[vdW-DF-cx] Ru-Al compound RuAl₂ in I4/mmm, no. 139, cadmium atom occupying an aluminum lattice site (Cd(Al)), substituted fraction x = 1/32: theoretical energy of the lowest unoccupied state relative to the highest occupied state = 0.000 eV
[DFT (LDA)] In₂GaP₂As in Pm, no. 6, neutral phosphorus vacancy (V(P)) (site 2 of 4), cell size N_atoms = 24: theoretical energy of the lowest unoccupied state relative to the highest occupied state = 0.000 eV
[DFT-r2SCAN] C40 moly disilicide, gallium atom occupying a molybdenum lattice site (Ga(Mo)), substituted fraction x = 1/9: theoretical energy of the lowest unoccupied state relative to the highest occupied state = 0.000 eV
[r2SCAN+D3(BJ)-ATM] In₅GaAs₄Sb₂ in Pmm2, no. 25, neutral indium vacancy (V(In)) (site 1 of 5), cell size N_atoms = 24 (remark: doubtful: the moment doesn't fit the electron count, so bands are partly filled on this k-mesh): theoretical energy of the lowest unoccupied state relative to the highest occupied state = 0.000 eV